Compound  Space group  System  Method  Calculated band gap [eV]  experiment
Ga6PAs5  C2  +1% uniaxial strain along [100]  GLLB-SC  1.1  -
Y₃CoTe  No. 11  +4.5% shear strain between [010] and [100]  HSE12s  0.0  -
Hf2VAl  P4/mmm  -  LDA  0.0  -
selenium (Se)  No. 15  -  M05  2.9  Se (hexagonal, P3121): band gap = 1.77 eV
LiNaTa2S6  Amm2  -  HSE06@PBE  2.4  -
Mn₅Ni  No. 38  +3% uniaxial strain along [010]  LAK  0.0  -
Ru₂AgNiAl₄  No. 99  -  LDA (VWN)  0.0  -
GaAlPAs  No. 25  +2.25% biaxial strain in the (100) plane, other dimensions held  GW (G₀W₀@r2SCAN)  1.9  -
Mg₃Hg₂STe₄  No. 160  +3% uniaxial strain along [1-100]  SOGGA11-X  2.8  -
CrV2WN4  P-6m2  +1.5% uniaxial strain along [0001]  PBEsol+DMFT  0.0  -
SnHg₅S₆  No. 10  -  r²SCAN  0.0  -
CoIn₈  No. 189  -0.75% biaxial strain in the (0001) plane  r²SCAN  0.0  -
AlB2-type HfB2  P6/mmm  -  WC  0.0  band gap = 0 eV (a metal, no gap)
In₆C₃N₂  No. 166  -  HSE06  0.0  -
sodium hexafluorotantalate (NaTaF₆)  No. 225  +3% biaxial strain in the (111) plane, other dimensions held  DD-r2SCANH  13.2  -
Ir₂GeB₂  No. 139  -  r²SCAN  0.0  -
Mg₄LaAl₃  No. 123  -1% biaxial strain in the (100) plane  HSE06  0.0  -
Al₃P₂Sb  No. 71  on the lattice of Al3As2Sb  LDA  0.0  -
C12H10Br2CdN2O4  P-1  on the lattice of C12H10Cl2CdN2O4  DD-RSH-CAM  5.1  -
wurtzstannite Cu₂HgGeS₄  -  +1.5% biaxial strain in the (010) plane  BEEF-vdW  0.2  unstrained Cu2HgGeS4 (high-temperature orthorhombic, Pmn21): band gap = 1.6 eV
Hf₃Fe₄Al  No. 166  -  rVV10  0.0  -
strontium indate (SrIn₂O₄)  No. 40  +1.5% biaxial strain in the (001) plane  HSEsol  2.7  unstrained SrIn2O4 (tunnel structure, Pnma): band gap = 3.6 eV
NbTi₂SSe₅  No. 156  -  HSEsol  0.0  -
Y₆WO₁₂  No. 148  +2% uniaxial strain along [0001], other dimensions held  HSE06  4.7  -
Mo₅Ru₃Ni₂  No. 8  at 10 GPa  vdW-DF2  0.0  -
In2GaAl2Sb5  I-4m2  -  HSE06  1.0  -
InAl₁₁O₁₇  No. 194  -  DD-PBE0  6.0  -
RbCdInI₄Br₂  No. 5  +1.5% biaxial strain in the (001) plane  DD-RSH-CAM  4.0  -
Co2CrGaO6  R3  -1.6% biaxial strain in the (0001) plane  HSE06  2.8  -
CdHgSSe  No. 46  +3% biaxial strain in the (001) plane  B3LYP  1.0  -
Pb3Mg2Se5  R-3m  +2% biaxial strain in the (11-20) plane, other dimensions held  HSE06  0.8  -
C₈H₇SbTe₂  No. 4  -1% biaxial strain in the (001) plane  r2SCAN+D3(BJ)  0.6  -